Calculated properties

Q: What does GGA-PBEsol give for N-site C (C_N) (next to 3 Ga and 3 In) in InAlGaN3 (P3m1) (16.7% C)?
A: The unit-cell edge length a is 3.043 Å, the lattice parameter c is 7.662 Å, the average distance from the dopant site to its 6 nearest neighbors is 2.257 Å and the ΔV/V (per-atom volumes) is 1.568 %.

Task: estimate the GGA-PBE result for neutral interstitial Ga (Ga_i) in Ga4Mn (Im-3m) (30-atom cell, Mn-rich).
Answer: formation enthalpy 1.69 eV